## initially bare monoclinic HfO2(-111), after adding 10.7 HF per nm², one impact of a neutral 50 eV Ar atom, incidence along the surface normal, lateral distance 1.26 Å to the H atom 0.3 Å below the top and 1.79 Å to the F atom 0.2 Å below the top, slab temperature 0 K, at peak projectile force
r2SCAN+rVV10 on r2SCAN geometries results
remark: not checked against measurements; one trajectory, not a mean
system potential energy measured from that of the unperturbed target and the free projectile: 15.38 eV

## clean Si(100)-p(2×2) (buckled dimers) + 10.2 Cl/nm², one impact of a neutral 25 eV Kr atom, normal incidence, aimed 0.1 Å from the highest Si atom, on a line passing 1.85 Å from an Cl 1.0 Å above the top and 0.10 Å from an Si at the top, slab at 0 K, at the moment of greatest force on the projectile
DFT-r2SCAN results
remark: not checked against measurements; one trajectory, not a mean
system potential energy measured from that of the unperturbed target and the free projectile: 12.06 eV

## HCl-treated α-cristobalite SiO₂(101), 4.9 single silanols and 2.5 added HCl per nm², one impact of a neutral 25 eV Ar atom, incident along the normal, on a line that passes 1.64 Å from O 0.3 Å below the top and 1.97 Å from H at the top, slab at 0 K, at the moment of the greatest force on the projectile
r2SCAN+rVV10 on r2SCAN geometries results
remark: not checked against measurements; one trajectory, not a mean
system potential energy measured from that of the unperturbed target and the free projectile: 13.35 eV

## reconstructed adsorbate-free β-Si₃N₄(0001), one impact of a neutral 25 eV Br atom, incident along the normal, aimed at a point 0.1 Å from the highest Si atom, on a line that passes 0.10 Å from Si 0.6 Å below the top and 1.66 Å from N at the top, slab at 0 K, at the moment of the greatest force on the projectile
DFT-r2SCAN results
remark: not checked against measurements; one trajectory, not a mean
system potential energy measured from that of the unperturbed target and the free projectile: 9.64 eV